DFT results

1. TaC (Fm-3m, No. 225), freestanding [100]-oriented nanowire, 0.76 nm in diameter,, 18 atoms per unit cell, composition Ta9C9, T = 300 K, transport along the wire axis: RPBE on rescaled r2SCAN geometries (remark: not checked against measurements) ballistic conductance G with a rigid -0.2 eV shift of the Fermi level 5.45 G₀, ballistic conductance G with a rigid -0.1 eV shift of the Fermi level 5.79 G₀, ballistic conductance G with a rigid +0.1 eV shift of the Fermi level 5.00 G₀, ballistic conductance G with a rigid +0.2 eV shift of the Fermi level 5.00 G₀
2. TiSi2 (Fddd), free-standing 1.28 nm diameter [001] nanowire, with a the shortest axis and c the longest, 78 atoms per repeat, as Ti26Si52, 300 K, current along the wire: PBEsol on rescaled r2SCAN geometries (remark: not checked against measurements; partly reconstructed from the ideal cut; functionals differ widely on its moments; very sensitive to the Fermi level) ballistic conductance 1.22 G₀, Sharvin conductance per unit cross section GSh/A 0.0745 ×10¹⁵ S/m², ballistic conductance per unit area relative to bulk 0.138, conductivity relative to bulk at the same constant relaxation time 0.0183, percentage of ballistic conductance from the spin channel that dominates transport 51 %